Calculated properties

| Crystal | Symmetry | Functional | Result |
|---|---|---|---|
| SrZnB2O5 | No. 46 | GGA-PBE | cell volume per atom 12.2 Å^3/atom |
| Ca3WO6 | P21/c | r²SCAN+U | mass density 5.17 g/cm^3; decomposition energy (negative if stable) 8 meV/atom |